Simulation summary

orthorhombic Pb2HfTiO6 [Pmm2, orthorhombic] by HSE06 → computed direct band gap 3.657 eV
Hf2ZrSnO8 [P1], +0.8% uniaxial strain along [001] by HSE06@PBE → computed E_g 5.30 eV
orthorhombic In3GaAs3Sb [Amm2, orthorhombic] by MACE-MPA-0 (machine-learned potential) → bulk modulus K 47 GPa
ScAlN2 [P4/mmm] by GW (G₀W₀@PBEsol) → computed E_g 1.85 eV
tetragonal Si3GeSn2 [I-4m2, tetragonal], P = 3 GPa by HSE06@PBE → computed direct band gap 0.813 eV
orthorhombic PtNiCu2Al4 [Pmmm, orthorhombic] by PBE → electronic density of states near the Fermi level (within about 0.2 eV) 0.239 states/eV per atom, isotropic shear modulus μ (Hill approximation) 64.17 GPa, VRH Young's modulus 169.0 GPa
CuZn2GaS4 [I-42m] by r²SCAN (remark: without LO-TO splitting) → maximum zone-center phonon frequency (no LO-TO splitting) 354 cm⁻¹
cubic Cu2AuSn [F-43m, cubic] by PET-MAD-S 1.6 (machine-learned potential) (remark: without LO-TO splitting) → maximum zone-center phonon frequency (no LO-TO splitting) 146 cm⁻¹
monoclinic SnSi7C8 [Cm, monoclinic] by LDA → hole effective mass m_h* harmonically averaged over directions 0.695 mₑ
cubic Sn5Si3 [P-43m, cubic] by HSE06 → computed E_g 0.34 eV
tetragonal Sr2ZrSnO6 [P4/m, tetragonal], -1% isotropic strain within the (110) plane by HSE06@PBE → computed direct band gap 5.817 eV
monoclinic PbCdS2 [Cm, monoclinic], -2.25% [001] uniaxial strain, lateral dimensions fixed by HSE06@PBE → computed E_g 1.57 eV